First-principles data

compound; space group; case; method; remark; result
amorphous SiO2 surface with OSiMe3 and OH densities of 2.1 and 2.1 nm⁻², respectively; -; "C atom (in C3H6O2; bonded to 2 O and C, and to C of the surface) of reacted EtCOOH (turned into C4H9O2 (with CH3 from the slab, on Si)), surface coverage 0.69 nm⁻²"; r²SCAN+rVV10; "one small patch, and a learned potential made the glass; the surface is metastable, as it has a lower form; other products may be lower"; "bond length d(C-O) 1.42 angstrom; d_C-C 1.53 angstrom; C–C bond distance to the substrate surface 1.52 angstrom; height h above the top non-H atom of the adsorbate-free slab -0.1 angstrom"
bare Ir(111); -; "C atom (bonded to O and 2 C, and to Ir of the surface; C-O 1.40 Å, C-C 1.44 to 1.50 Å, C-surface Ir 2.19 Å) of intact adsorbed Ir(acac)3, coverage 0.63 per nm²"; r²SCAN on r²SCAN+rVV10 geometries; -; "ground-state Bader charge of C 0.46 e; Q_Bader of C (final state, incl. core-hole charge) -0.57 e; increase in the adsorbate's Bader electron population with the core hole (an overestimate of the charge transfer) 0.90"
Rh(CH2CHCH2)(CO)/RhSi(011) (MnP-type, b < a < c setting, Si-terminated) with 6.3 Cl/nm² preadsorbed; -; A = 1.58 nm²; optB88-vdW//rev-vdW-DF2; the same calculation in rev-vdW-DF2 missed its lab check on clean surfaces; formation energy taking Rh(s), CH4(g), H2O(g) and H2(g) as the reference states 3.45 eV
clean Ge(100)-p(2×2) surface with asymmetric dimers; -; Cl atom (bonded to Zr, and to Ge of the surface) of intact adsorbed ZrCl4, surface coverage 0.78 nm⁻²; r²SCAN ΔSCF on r²SCAN+rVV10 geometries; not checked against measurements; "Cl 2p3/2 binding energy shift relative to Cl bonded to Zr in gas-phase ZrCl4 -1.99 eV; Cl 2p3/2 binding-energy shift excluding final-state relaxation, relative to Cl bound to Zr in gaseous ZrCl4 0.17 eV; Cl 2p3/2 core-level shift minus its initial-state part, relative to Cl bonded to Zr in gas-phase ZrCl4 -2.16 eV"
cubic CaF2 (calcium fluoride); Fm-3m; lanthanum-for-calcium substitution neighboring a calcium monovacancy, charge-state-specific ground-state geometry; HSEsol; "the supercell may bias an open shell's anisotropy; not checked against measurements"; "lowest principal value of the force dipole tensor at defect charge q = 0 (positive when it dilates the crystal) 6.4 eV; P2 (q = 0), elastic dipole tensor eigenvalue with P1 ≤ P2 ≤ P3 (positive for expansion) 8.9 eV; elastic dipole tensor, max. principal value (q = 0, > 0 for expansion) 10.6 eV"
wurtzite GaN; P63mc; Ag on Ga's site, charge -1, spin 1/2, about C3v symmetry, nucleus: Ga with 4 N at 1.95 to 1.96 Å, 7.3 Å from the atom with the most spin; DD-PBE0 on HSE06 geometries; -; "⁶⁹Ga quadrupole coupling constant -0.51 MHz; net spin within the atom's Voronoi cell 0.002 electrons"
gas-phase protolysis MoCp2Cl2 + N2H4 → Mo(NH2NH)Cp2Cl + HCl; -; -; transition-state theory with Eckart tunneling on ωB97M-V//ωB97X-D3(BJ); this method missed its lab check on rates; "high-pressure-limit log₁₀(reaction efficiency per collision) at 100 °C -19.5; high-pressure-limit log₁₀(reaction efficiency per collision) at 200 °C -16.6; high-pressure-limit log₁₀(reaction efficiency per collision) at 300 °C -14.7; high-pressure-limit log₁₀(reaction efficiency per collision) at 400 °C -13.4"
NiAl; Pm-3m; Ir migration by the vacancy mechanism, starting from Ir on Al's site and a vacancy of Al, whose lowest pair has Ir moved to Ni's site; r2SCAN meta-GGA; "not checked against measurements; a lower, disordered structure isn't counted"; solute–vacancy binding energy (positive = attractive) 0.38 eV
uncoated MgO(100) substrate; -; ordered monolayer of the alcohol C10H5F17O (R-OH → RO* + H*, R = 1H,1H,2H,2H-perfluorodecyl, H* on a surface anion), 3.25 molecules per square nanometre, with 2 in the computational cell; BEEF-vdW on rev-vdW-DF2 geometries; "this kind of calculation missed its lab check; such changes were mostly too negative; protons moved, so the layer isn't quite the equation's product"; work function change upon coating (vacuum level shift, no band bending) 1.03 eV
cubic RhAl intermetallic; Pm-3m; vacancy-assisted nickel migration, Al-site substitutional–vacancy pair, vacancy also on the Al site; PBEsol on r²SCAN geometries; "not checked against measurements; activation energies built on it missed their lab check"; "activation energy for migration in three dimensions 2.88 eV; E_saddle,max (solute hops) − E_min (solute–vacancy pair) 2.88 eV"
β-Si3N4(0001) (6.0 OH/nm², 6.0 NH/nm²); -; "C atom (bonded to 3 H and C; C-C 1.53 Å; one of 2 alike) of intact adsorbed AlEt3, surface coverage 0.67 nm⁻²"; HSE06 ΔSCF on r²SCAN+rVV10 geometries; "its lab check passed, but had no case like this; the surface is metastable, as it has a lower form"; C 1s BE (vs. E_vac of the adsorbate-free surface, one-point calibration to experiment) 289.73 eV
SiO2 on 4H-SiC(11-20); -; "O atom (bonded to 3 Si at 1.67 to 1.79 Å; bonded to the added Si; 1.3 Å into the amorphous SiO2 from the interface) at Si on C's site (charge +2; 0.3 Å into the 4H-SiC from the interface) in a stack"; HSE06 ΔSCF; "atoms' shifts narrowly missed their lab check; one small model of the interface; includes a wider rearrangement of the stack; atoms move off their sites"; core-level shift (CLS) of O 1s from its mean binding energy inside the pristine (defect-free) amorphous SiO2 1.83 eV
cubic NaCl (sodium chloride); Fm-3m; sheared along [110] on (001), cell otherwise free to relax; r2SCAN meta-GGA; -; "shear stress based on instantaneous area at a shear strain γ of 21% 2.43 GPa; shear stress based on instantaneous area at a shear strain γ of 24.5% 2.63 GPa; shear stress based on instantaneous area at a shear strain γ of 28% 2.73 GPa; shear stress based on instantaneous area at a shear strain γ of 31.5% 2.76 GPa; shear stress based on instantaneous area at a shear strain γ of 35% 2.68 GPa"
La solute atom at the Σ9 (221) symmetric tilt grain boundary about the [1-10] axis in body-centred cubic Mo; -; Γ = 1/0.89 atoms/nm²; r2SCAN meta-GGA; not checked against measurements; surface segregation energy from a substitutional site in bulk Mo, solute at its most stable site on either fracture surface (negative if bound) -5.61 eV
hexagonal SiC; P63mc; Be on Si's site at the Si core of the basal 30° Shockley partial, 4H polytype, Burgers vector 1/3⟨1-100⟩, line along ⟨11-20⟩, glide plane (0001), core structure: glide set, with its core atoms paired along the line, one defect per 12.3 Å of line; r2SCAN meta-GGA; not checked against measurements; "ε(0/-1) − E_VBM,bulk at the core 1.96 eV; ε(-1/-2) − E_VBM,bulk at the core 2.25 eV; charge transition level ε(0/-1) in the bulk, relative to the VBM 0.14 eV; charge transition level ε(-1/-2) in the bulk, relative to the VBM 0.81 eV"
Ti-doped rocksalt ZnO with Ti on 4.17% of cation sites and charge-compensating cation vacancies on 4.17%; -; zero external stress, random alloy modelled by one Zn44Ti2O48 SQS; r²SCAN+rVV10; -; unit-cell volume per cation site 19.15 Å3